zirconium-doped GeO₂ in the rutile (P42/mnm) structure (Zr on 4.17% of Ge sites, 1.5×10²¹ Zr atoms per cm³), periodic array of neutral dopants, at the undoped r2SCAN lattice, no spin-orbit coupling
functional: DFT (r2SCAN)
remark: not checked against measurements
mean energy of the second-lowest Zr d level in the conduction band (above the valence band edge): 5.37 eV
bottom of the second-lowest Zr d level in the conduction band (above the valence band edge): 4.99 eV
top of the second-lowest Zr d level in the conduction band (above the valence band edge): 5.58 eV
filling of the second-lowest Zr d level in the conduction band: 0.0 %
share on Zr of the second-lowest Zr d level in the conduction band: 63 %